Calculated properties

[ScF4(H2O)2]⁻(aq), octahedral, singlet
functional: B3LYP-D4/C-PCM with 12 explicit outer waters
mean Sc–F bond distance: 2.003 angstrom
mean Sc–O(water) bond distance: 2.214 angstrom
number of H-bonds donated by the solute to the outer waters: 4
nHB accepted from outer-shell waters: 6